DFT results

[rev-vdW-DF2//r2SCAN+rVV10] LaF3(0001), reaction La* + 3 F* + 3 SiI4(g) → La vacancy + LaI3(g) + 3 SiFI3(g) at a top La atom (originally bonded to 9 F), 1.33 nm² cell (remark: r2SCAN+rVV10 missed its lab check on which materials etch): overall reaction energy, normalized per atom removed = 4.35 eV
[r2SCAN+rVV10] (10-14) surface of CoCl2, reaction Co* + 2 Cl* + C2H6(g) → Co vacancy + CoCl(C2H5)(g) + HCl(g) at a top Co atom (originally bonded to 5 Cl), cell area 1.49 nm² (remark: this method missed its lab check on which materials etch; another spin state is close in energy): overall reaction energy, normalized per atom removed = 4.80 eV
[r2SCAN+rVV10] β-ZrF4 (100) surface, reaction Zr* + 4 F* + 4 Zn(C2H5)2(g) → Zr vacancy + Zr(C2H5)4(g) + 4 ZnF(C2H5)(g) at a top Zr atom (originally bonded to 6 F), cell area 1.54 nm² (remark: this method missed its lab check on which materials etch): overall reaction energy, normalized per atom removed = 8.47 eV
[rev-vdW-DF2//r2SCAN+rVV10] a-HfO2 surface, F surface density 6.7 nm⁻², reaction Hf* + 4 F* + 4 CH4(g) → Hf vacancy + Hf(CH3)4(g) + 4 HF(g) at a top Hf atom (originally bonded to 5 F and 1 O), cell area 1.19 nm² (remark: r2SCAN+rVV10 missed its lab check on which materials etch; one patch of a glass that a learned potential made; the surface is metastable, as it has a lower form): overall reaction energy, normalized per atom removed = 13.02 eV
[RPBE//r2SCAN+rVV10] bulk LaCl3 (P63/m), etch reaction LaCl3(s) + CO(g) → LaCl3(CO)(g) (remark: only r2SCAN+rVV10 has a lab check's verdict): overall reaction energy, normalized per atom removed = 1.20 eV
[RPBE//r2SCAN+rVV10] bulk cobalt (P63/mmc), etch reaction Co(s) + 4 PF3(g) → Co(PF3)4(g) (remark: only r2SCAN+rVV10 has a lab check's verdict; a structure isn't fully relaxed): overall reaction energy, normalized per atom removed = -0.73 eV
[ωB97M-V//r2SCAN+rVV10] α-AlF3(01-12) carrying one AlF3 adspecies, reaction Al* + 3 F* + 3 Zn(C2H5)2(g) → Al(C2H5)3(g) + 3 ZnF(C2H5)(g) at the added Al atom (originally bonded to 5 F), cell area 1.92 nm² (remark: r2SCAN+rVV10 missed its lab check on which materials etch): overall reaction energy, normalized per atom removed = 5.61 eV
[HSE06-D3(BJ)//r2SCAN+rVV10] GaF3(01-12) at its fivefold site, reaction Ga* + 3 F* + Al(CH3)3(g) → Ga vacancy + GaF2(CH3)(g) + AlF(CH3)2(g) at a top Ga atom (originally bonded to 5 F), cell area 2.01 nm² (remark: r2SCAN+rVV10 missed its lab check on which materials etch): overall reaction energy, normalized per atom removed = 2.65 eV
[HSE06-D3(BJ)//r2SCAN+rVV10] amorphous HfF4, reaction Hf* + 4 F* + 2 Sn(acac)2(g) → Hf vacancy + HfF2(acac)2(g) + 2 SnF(acac)(g) at a top Hf atom (originally bonded to 6 F), cell area 1.39 nm² (remark: r2SCAN+rVV10 missed its lab check on which materials etch; one site of one small amorphous model): overall reaction energy, normalized per atom removed = 1.71 eV
[ωB97M-V//r2SCAN+rVV10] fluorinated (0001)-oriented alpha-phase Al2O3, fluorine areal density 15.3×10¹⁴ cm⁻², reaction Al* + 3 F* + Sn(acac)2(g) → Al vacancy + AlF2(acac)(g) + SnF(acac)(g) at a top Al atom (originally bonded to 3 O and 3 F), cell area 1.37 nm² (remark: r2SCAN+rVV10 missed its lab check on which materials etch): overall reaction energy, normalized per atom removed = 3.31 eV
[r2SCAN+rVV10] surface-fluorinated wurtzite ZnO(10-10), θ(F) = 11.9 nm⁻², reaction Zn* + 2 F* + iPrOH(g) → Zn vacancy + ZnF(OiPr)(g) + HF(g) at a top Zn atom (originally bonded to 4 F and 1 O), cell area 1.34 nm² (remark: this method missed its lab check on which materials etch; the surface is metastable, as it has a lower form): overall reaction energy, normalized per atom removed = 3.03 eV
[RPBE//r2SCAN+rVV10] NiCl2(10-14), reaction Ni* + 2 Cl* + 2 CF3COOH(g) → Ni vacancy + Ni(CF3COO)2(g) + 2 HCl(g) at a top Ni atom (originally bonded to 5 Cl), 1.44 nm² cell (remark: r2SCAN+rVV10 missed its lab check on which materials etch; another spin state is close in energy): overall reaction energy, normalized per atom removed = 2.19 eV
[r2SCAN+rVV10] (111) surface of BaF2, reaction Ba* + 2 F* + 2 Hacac(g) → Ba vacancy + Ba(acac)2(g) + 2 HF(g) at a top Ba atom (originally bonded to 7 F), cell area 1.48 nm² (remark: this method missed its lab check on which materials etch): overall reaction energy, normalized per atom removed = 5.53 eV
[RPBE//r2SCAN+rVV10] bare bixbyite In2O3(111) surface, reaction In* + 3 HCl(g) + 2 NMe3(g) → In vacancy holding 3 H + InCl3(NMe3)2(g) at a top In atom (originally bonded to 5 O), cell area 1.78 nm² (remark: not checked against measurements): overall reaction energy, normalized per atom removed = -2.86 eV
[HSE06-D3(BJ)//r2SCAN+rVV10] bulk ZnCl2 crystal (Pna21), etch reaction ZnCl2(s) + CO(g) → ZnCl2(CO)(g) (remark: only r2SCAN+rVV10 has a lab check's verdict): overall reaction energy, normalized per atom removed = 1.43 eV
[HSE06-D3(BJ)//r2SCAN+rVV10] fluorinated beta-Ga2O3(010), 11.6 F/nm², reaction Ga* + 3 F* + 2 N2H4(g) → Ga vacancy + GaF3(N2H4)2(g) at a top Ga atom (originally bonded to 3 F and 2 O), cell area 1.37 nm² (remark: not checked against measurements; the surface is metastable, as it has a lower form): overall reaction energy, normalized per atom removed = 1.71 eV
[r2SCAN+rVV10] bulk ZnF2 crystal (P42/mnm), etch reaction ZnF2(s) + NH3(g) → ZnF2(NH3)(g): overall reaction energy, normalized per atom removed = 1.87 eV
[rev-vdW-DF2//r2SCAN+rVV10] ScF3(100) at its fivefold site, reaction Sc* + 3 F* + 3 Al(CH3)3(g) → Sc vacancy + Sc(CH3)3(g) + 3 AlF(CH3)2(g) at a top Sc atom (originally bonded to 5 F), cell area 1.62 nm² (remark: r2SCAN+rVV10 missed its lab check on which materials etch; the vacancy's form may be peculiar to r2SCAN+rVV10): overall reaction energy, normalized per atom removed = 6.74 eV
[r2SCAN+rVV10] β-ZrF4(100) with one added ZrF4 unit, reaction Zr* + 4 F* + SiCl4(g) → ZrF3Cl(g) + SiFCl3(g) at the added Zr atom (originally bonded to 6 F), cell area 1.54 nm² (remark: this method missed its lab check on which materials etch): overall reaction energy, normalized per atom removed = 1.69 eV
[HSE06-D3(BJ)//r2SCAN+rVV10] bulk ZrO2 crystal (P21/c), etch reaction ZrO2(s) + 4 Hhfac(g) → Zr(hfac)4(g) + 2 H2O(g) (remark: only r2SCAN+rVV10 has a lab check's verdict): overall reaction energy, normalized per atom removed = -0.24 eV
[rev-vdW-DF2//r2SCAN+rVV10] bulk MgCl2 crystal (R-3m), etch reaction MgCl2(s) + NH3(g) → MgCl(NH2)(g) + HCl(g) (remark: only r2SCAN+rVV10 has a lab check's verdict): overall reaction energy, normalized per atom removed = 3.83 eV
[RPBE//r2SCAN+rVV10] bulk copper (Fm-3m), etch reaction Cu(s) + 2 CH3COOH(g) → Cu(CH3COO)2(g) + H2(g) (remark: only r2SCAN+rVV10 has a lab check's verdict): overall reaction energy, normalized per atom removed = 1.46 eV
[HSE06-D3(BJ)//r2SCAN+rVV10] bulk FeCl2 crystal (C2/m), etch reaction FeCl2(s) + 2 PMe3(g) → FeCl2(PMe3)2(g) (remark: only r2SCAN+rVV10 has a lab check's verdict): overall reaction energy, normalized per atom removed = -0.37 eV
[RPBE//r2SCAN+rVV10] bulk InF3 crystal (R-3c), etch reaction InF3(s) + 3 HBr(g) → InBr3(g) + 3 HF(g) (remark: only r2SCAN+rVV10 has a lab check's verdict): overall reaction energy, normalized per atom removed = -0.37 eV